{"formula": "NaLiTe (sodium lithium telluride)", "sg": "P4/nmm, tetragonal", "xc": "HSE06", "theoretical band gap [eV]": 3.1}
{"formula": "TlAuSe (thallium gold selenide)", "sg": "Cmcm, orthorhombic", "xc": "HSE06", "theoretical least direct gap [eV]": 1.08, "density [g/cm³]": 8.66, "energy above competing phases [meV/atom]": 20}